## amorphous InGaZnO4 (cooled at 270 K/ps), In atom (bonded to 5 O; 3.93 Å from the defect) at an O vacancy (charge +2; the missing O was bonded to 1 In, 1 Ga and 1 Zn; nearest metals Ga at 1.7 Å, Zn at 2.4 Å, In at 2.9 Å, Zn at 3.1 Å and In at 3.6 Å)
r²SCAN results
remark: such values missed their lab check, which had only other elements; a learned potential made the glass; the structure isn't a minimum in HSE06
¹¹⁵In NQCC (C_Q): -207 MHz
electric field gradient asymmetry parameter: 0.57